DFT results

MoVS3Se [Cm], freestanding sheet, 1-layer by DFT (LDA) (remark: doubtful: it includes the strain energy of another functional's geometry) → E_f -0.93 eV/atom